Calculated properties

Q: What does r2SCAN give for RbCa2O6At in R-3, No. 148?
A: The calculated band gap is 1.75 eV.

Task: estimate the HSE03 result for Ca2Mg2AsS2Cl in Imm2 (on the lattice of Ca2Mg2AsSe2Cl).
Answer: calculated band gap 2.09 eV

Task: estimate the r2SCAN+rVV10 result for NaAlGeO4 in I-4, No. 82.
Answer: calculated band gap 4.80 eV

Q: What does DD-RSH-CAM give for AlGaPSb in Pmc2_1, No. 26?
A: The calculated band gap is 0.95 eV.